DFT results

Crystal & System & Method & Remark & (0/-1) charge transition level above the VBM of amorphous GeO₂ [eV] & Depth of the (0/-1) defect level below the conduction band edge of amorphous GeO₂ [eV] \\
\hline
a Ge dangling bond (backed by two O and one Ge) near the interface of GeO2 on Ge(001) (model 2) & 1.2 Å into the amorphous GeO2 from interface 1 & DFT-HSE06 & one site in one model; a metastable level; this method missed its lab check & 3.62 & 1.56 \\